Computed values

a T-phase (P4mm) KNbO3 (001) layer between two grounded V (001) contacts (17 cation planes thick, ending in KO, bcc V strained to fit the film, started as one domain, polarity named as it started) was studied in r²SCAN+rVV10 (remark: not checked against measurements; the electrode is strained by up to 5.8%; the film split into two opposed domains, so its polarization and field are only means; carriers spilled into the film in r2SCAN+rVV10, so barriers and fields reflect a pinned band edge, not the interface), where its out-of-plane zero-field polarization of the structure in the film's middle equals 9.3 μC/cm².